Simulation summary

ZnBe2Se3 [Cmc21] by r2SCAN+rVV10 → total magnetic moment per atom 0.00 μB per atom
SeSn [I4mm, tetragonal] by r2SCAN+rVV10 → total magnetic moment per atom 0.00 μB per atom
Cl2HgO2Pb2 [C2/m, monoclinic] by HSE06+D3 → total magnetic moment per atom 0.00 μB per atom
AuMn4Pd2Ti2 [I4/mmm, tetragonal] by DFT-r2SCAN → total magnetic moment per atom 0.00 μB per atom
NbSe2Br2 [C2/m] by DFT-r2SCAN → total magnetic moment per atom 0.00 μB per atom
CoF7FeRb [P4mm, tetragonal] by DFT-r2SCAN → total magnetic moment per atom 0.00 μB per atom
F3Y [P63/m, hexagonal] by DFT-HSE06 → total magnetic moment per atom 0.00 μB per atom
GdRhSi [P-6m2, hexagonal] by DFT-PBE → total magnetic moment per atom 0.00 μB per atom